According to DFT (LDA), PbSnO2 [Cmc2_1, orthorhombic] (external pressure of 4.5 GPa) has a calculated E_g of 1.16 eV.
At the bond-order (force field) level, Cd5SeTe4 [R3m, rhombohedral] shows a V/N of 32.7 A^3/atom.